Computed values

Nb₃Re [P4/mmm] was studied in phonons alone in r2SCAN, at 300 K, where its mean free path of electrons at 300 K in r2SCAN equals 12.5 nm.
CaPt₃P [P4mm] was studied in DFT-PBEsol, where its logarithmic mean energy of the phonons that couple equals 13.0 meV, its London penetration depth without defects equals 51 nm, its coherence length without defects equals 212 nm, its spread of the superconducting gap over the Fermi surface equals 46 % and its product of λ and the phonons' mean square energy equals 214 meV².